r2SCAN gives Rb2AsAgCl6 (#225) (constrained to the Rb2ScAgCl6 lattice) (remark: without LO-TO splitting) an ω_max(Γ) of 276 cm-1.
r2SCAN gives InGa2Al3As4Sb2 (#8) an E_form of -0.39 eV atom⁻¹.